orthorhombic Lu2W3O12 in #60 was studied in r²SCANh, where its net magnetic moment μ equals 0.00 Bohr magnetons per atom.
Within r²SCANh, monoclinic Ba2SrMoO6 in #14 is found to have a net magnetic moment μ of 0.00 Bohr magnetons per atom.
The (001) surface of tetragonal Mo5Ge3 in #140 was studied in DFT-r2SCAN, where its workfunction equals 4.32 eV.
Within r²SCAN+rVV10, with independent particles, orthorhombic AgAsSe in #62 is found to have an imaginary part of the film's refractive index at 248 nm of 1.56 and an index of refraction of the film at 248 nm of 1.88.
Within r²SCAN+rVV10, the (312) surface of monoclinic Cu2ZnIn2S5 in #8 is found to have a surface energy σ of 0.67 J/m^2.
Within DFT-HSE06, Cu2ZnSnTe3Se in P1 (remark: with a line 88% as strong at 167 cm⁻¹) is found to have a wavenumber of the most intense infrared band calculated with HSE06 of 194 cm-1.
tetragonal BeInAlTe4 in #82 was studied in DFT-r2SCAN, where its lattice contribution to the thermal conductivity at room temperature, maximized over direction (Boltzmann equation, r2SCAN functional) equals 5.59 W/m·K.
Within DFT-r2SCAN, Sc4PtCd in F-43m is found to have an enthalpy of formation of -0.64 eV/atom.
orthorhombic Y2ScN3 in #71 was studied in DFT-HSE06, where its V/N equals 13.5 Å³ per atom.
orthorhombic RbTl2NbO4 in #44 was studied in PBEsol, with HSE06's band energies, where its valley factor for conduction electrons equals 1.3.
InGaBi2 in P-4m2 was studied in r²SCAN+rVV10, where its B0 equals 37 GPa.
Within TASK, Cd2OSe in I-42d is found to have a calculated difference between the minimum direct gap and the fundamental gap with the TASK functional of 0.00 eV.